crystal optics for second-harmonic generation (r²SCAN's bands, shifted to HSE06's gap) predicts that ZnMoTeO6 in P2_12_12 (wavelength: 1550) has a SHG walk-off angle (best PM direction, 1550 nm fundamental) of 7.8 °, a refractive-index anisotropy at 1550 nm of 0.262 and a shortest phase-matched second-harmonic wavelength of 302 nm.

crystal optics for second-harmonic generation (r²SCAN's bands, shifted to HSE06's gap) predicts that Na2As2SeS3 in P1 (wavelength: 1550) has a SHG walk-off angle (best PM direction, 1550 nm fundamental) of 8.5 °, a refractive-index anisotropy at 1550 nm of 0.409 and a shortest phase-matched second-harmonic wavelength of 600 nm.